First-principles data

With MACE-MPA-0 (machine-learned potential), we obtain for HfSnS4 (Cmmm) (-1.5% biaxial strain in the (001) plane) a V/N of 22.6 Å³ per atom.